Bi₂Ni(001) slab in C2/m, monoclinic, d_slab = 21.8 Å
functional: LDA
density of states within about 0.2 eV of the Fermi level: 0.530 states/eV per atom

1T-chromium ditelluride, two-dimensional structure, 2-layer
functional: PW91
density of states within about 0.2 eV of the Fermi level: 0.551 states/eV per atom
spin polarisation near the Fermi level: 45.34 %
largest spin moment on one atom: 3.191 μB

Al₄Ni₃ in C2/m, monoclinic
functional: PBEsol
density of states within about 0.2 eV of the Fermi level: 0.500 states/eV per atom

MnP-type PdSn(100) slab, d_slab = 12.3 Å
functional: LDA
remark: doubtful
density of states within about 0.2 eV of the Fermi level: 0.378 states/eV per atom

YCu2 in Imma, (100) surface, 6.4 Å film
functional: LDA
density of states within about 0.2 eV of the Fermi level: 0.738 states/eV per atom

HfN₃Ti₂(101̄0) slab in P3̄m1, trigonal, d_slab = 5.4 Å
functional: PBE
density of states within about 0.2 eV of the Fermi level: 0.544 states/eV per atom

FeB4 in Pnnm, (010) surface, 10.5 Å film
functional: LDA
remark: doubtful
density of states within about 0.2 eV of the Fermi level: 0.265 states/eV per atom

LuAl3 in P63/mmc, (0001) surface, 6.9 Å film
functional: LDA
remark: doubtful
density of states within about 0.2 eV of the Fermi level: 0.475 states/eV per atom

NiSi₂Ta in Pmn2₁, orthorhombic
functional: PBE
density of states within about 0.2 eV of the Fermi level: 0.531 states/eV per atom

Ge₃PbSi₂(100) slab in I4̄m2, tetragonal, d_slab = 4.1 Å
functional: PBE
density of states within about 0.2 eV of the Fermi level: 0.585 states/eV per atom

Cu3Au-type MnPt₃(111) slab, d_slab = 9.1 Å
functional: r2SCAN
remark: doubtful
density of states within about 0.2 eV of the Fermi level: 0.854 states/eV per atom

NaCl-type lanthanum arsenide
functional: PW91+SOC
remark: doubtful
density of states within about 0.2 eV of the Fermi level: 0.098 states/eV per atom

Ge₂PbSi(112̄0) slab in R3m, rhombohedral, d_slab = 10.4 Å
functional: PBEsol+D3(BJ)
density of states within about 0.2 eV of the Fermi level: 0.314 states/eV per atom

CN₂Nb₃ in Immm, orthorhombic
functional: LDA (VWN)
density of states within about 0.2 eV of the Fermi level: 0.423 states/eV per atom

Co2NiSi6 in P-3m1, (10-10) surface, 6.6 Å film
functional: PBE
density of states within about 0.2 eV of the Fermi level: 0.505 states/eV per atom

CoNiSi4 in P4/mmm, (101) surface, 12.3 Å film
functional: PW91
density of states within about 0.2 eV of the Fermi level: 0.261 states/eV per atom